{"formula": "clean Si(100)-p(2×2) surface with asymmetric dimers", "case": "Cl atom (in Cl2Nb; bonded to Nb; one of 2 alike) of reacted NbCl5 (split into Cl2Nb (on Si) and 3 × Cl (on Si)), θ = 0.85 nm⁻²", "xc": "PBEsol ΔSCF on r2SCAN+rVV10 geometries", "remark": "not checked against measurements; other products may be lower; less sure, as electrons probably drifted into a level that the hole pulls down", "Cl 2p3/2 core-electron binding energy (CEBE) shift referenced to the mean CEBE of the inequivalent Cl atoms attached to Nb in an isolated NbCl5 molecule [eV]": -2.05}
{"formula": "reaction [SiO2(OH)2]²⁻ + C3H4O4 ⇌ [Si(C3H2O4)(OH)4]²⁻ in aqueous solution", "case": "ligand, in any protonation state: malonate", "xc": "PBE0-D3(BJ)/SMD//B3LYP-D4 with 12 explicit outer waters", "remark": "not checked against measurements, and ωB97M-V/SMD's mean absolute error on binding constants is 1.8 log units; a species often fell apart among outer waters", "logarithmic equilibrium constant log K at 25 °C": 3.3}
{"formula": "gas-phase cleavage of the parent ion OsOCl⁺ into the fragment ion OsCl⁺ and atomic O", "xc": "ωB97M-V//ωB97X-D3(BJ)", "remark": "not checked against measurements; a ground state's spin is unsure", "energy of dissociation at 0 K [eV]": 5.04}
{"formula": "gas-phase reaction Ti(OMe)4 + HF → TiF(OMe)3 + MeOH", "xc": "ωB97M(2)//PBE0-D3(BJ)", "remark": "not checked against measurements; the reactants first form a complex; the barrier from the reactants' complex may be much higher", "ΔH‡ (298 K), one step, relative to separated reactants [kJ mol⁻¹]": -28.8}
{"formula": "the third intermediate in the aqueous cleavage of the Si-N bond of SiF3-NHSiH3 (a cluster model of silicon nitride) by H3PO4", "case": "3 further explicit waters, etchant at 1 mol/L, associative path; at this point: adduct", "xc": "B3LYP-D4/C-PCM", "Si–N(leaving group) distance [angstrom]": 1.935}
{"formula": "bare Co(0001)", "case": "reaction Mo(MeCp)(CO)2(NO) → C8H6MoNO3* + H* (by C-H scission; Mo(MeCp)(CO)2(NO) = dicarbonyl(methylcyclopentadienyl)(nitrosyl)molybdenum), 0.84 nm² cell, gas at 10 Pa", "xc": "transition-state theory on r2SCAN+rVV10", "remark": "this method missed its lab check on sticking probabilities; other bonds change too; with estimated vibrations", "log10 of the prefactor of the reaction from the adsorbed state in s⁻¹ at 250 °C": 13.2, "log k (base 10, k in s⁻¹) for the surface reaction from the adsorbed state at 250 °C": 1.0}
{"formula": "the aqueous reaction HCl + Zr(OH)3(NHZr(OH)3) → Zr(OH)3(NH2) + ZrCl(OH)3", "case": "undissociated molecules at 1 mol/L in pure water, no explicit solvent", "xc": "r2SCAN-D4/SMD//B3LYP-D4", "remark": "checked against only a few measurements", "reaction free energy at 25 °C [kJ mol⁻¹]": -117.1}
{"formula": "bare Pnma-NiSi(010) (shortest cell edge along b)", "case": "surface Si atom (bonded to 4 Ni and Si, and to Mo of the adsorbate; 0.2 Å below the adsorbate-free surface's top heavy atom) beside reacted MoCl5 (split into Cl4Mo (on Ni and Si) and Cl (on Si)), θ = 0.89 nm⁻²", "xc": "r2SCAN+rVV10", "remark": "the thin slab distorts; the surface is metastable, as it has a lower form; other products may be lower", "minimum bond distance r_min(Si–Ni) [angstrom]": 2.29, "d_max(Si–Ni) [angstrom]": 2.52, "d(Si–Si) [angstrom]": 2.42, "length of the Si-Mo bond to the adsorbed species [angstrom]": 2.38}